DFT results

Calculations on interstitial H in amorphous InGaZnO4 of low density (4.75 g/cm³) (mean over samples, Fermi level at the conduction band minimum, against ½H2) with DD-PBE0 (remark: a learned potential made the glass; not checked against measurements) yield a ΔE_f of the most stable configuration among the sites, q = +1 of -0.41 eV and a most-stable-site formation energy (charge -1, only hydridic H counted at -1) of -0.48 eV.